First-principles data

Formula & Space group & Theory & O p character of the valence band edge [%] \\
\hline
UOI$_4$ & I4/m & r2SCAN+rVV10 & 2 \\